Crystal, Symmetry, Case, Functional, Remark, Result
SSn, Imm2, -, rev-vdW-DF2, -, longest Sn–X distance (X = first-shell neighbor) 2.918 angstrom
CuPt7, Fm-3m, +1% uniaxial strain along [111], DFT-r2SCAN, -, calculated band gap 0.0 eV
CdHgTe4Zn2, Pm, +2.4% biaxial strain in the (001) plane, DFT-HSE06, -, calculated Eg^dir 0.965 eV; reciprocal of the direction-averaged inverse hole effective mass 0.217 mₑ; elastic strain energy 8.163 meV per atom; average in-plane stress (σxx + σyy)/2 (tensile > 0) 1.754 GPa
ordered Hf2In0.5Ga0.5, Cmmm, +2.4% uniaxial strain along [010], PET-OMat-S (machine-learned potential), -, elastic strain energy 1.939 meV per atom; applied uniaxial stress (σ > 0 for tension) 1.130 GPa
RbTlAg2Te2, P-3m1, -, DFT-HSE06, -, theoretical density 6.400 g/cm^3; mean NN distance 3.075 angstrom; lattice constant a 4.809 angstrom; lattice parameter c 9.856 angstrom; Tl-site bond length averaged over the 12 nearest neighbours 3.582 angstrom
Li3NaNb4O12, Im-3m, -, r2SCAN+rVV10, -, atomic volume 12 Å³/atom
Sb3ScSe4Te2, -, "2D sheet, +3% uniaxial strain in its plane, at right angles to a shortest lattice vector", DFT (LDA), -, electron effective mass 0.19 mₑ
LiLuNiPb, F-43m, +1% biaxial strain in the (001) plane, DFT-PBEsol, -, atomic volume 17 Å³/atom
AsCaCu, P-6m2, -, DFT-PBEsol, -, formation energy -0.8 eV atom⁻¹
AgErTe2, P-42_1m, -, DFT-PBEsol, "doubtful: the run may have ended in a false, metastable or unconverged electronic or spin state", average DOS within approximately ±0.2 eV of the Fermi level 1.559 states/eV per atom; spin polarization P close to the Fermi level -77.98 %; largest single-site spin moment (m_max) 2.561 μ_B
Ba2Mo2CO5, P4/mmm, -, DFT (LDA), doubtful: it includes the strain energy of another functional's geometry, formation energy -2.3 eV atom⁻¹
Ga6InN7, R3m, -, PET-OMat-S (machine-learned potential), -, formation energy -0.4 eV atom⁻¹
LiO5PV, Aem2, -, PET-OMat-S+D3(BJ) (machine-learned potential), -, ΔE relative to Pnma 44.98 meV per atom
O2Si, Cc, +1.5% shear strain between [010] and [001], DFT-PBEsol, doubtful, reciprocal of the direction-averaged inverse hole effective mass 2.538 mₑ
Ta2IrAl3, P63/mmc, -, AM05, -, average DOS within approximately ±0.4 eV of the Fermi level 0.524 states/eV per atom
Hf2S5Se3Ta2, P3m1, at 1.5 GPa, r2SCAN+D3(BJ), -, dilatation ΔV/V -3.648 %